DFT results

With hybrid DFT (HSE06), we obtain for SrY2S2F4 in I4/mmm a computed bandgap of 2.74 eV.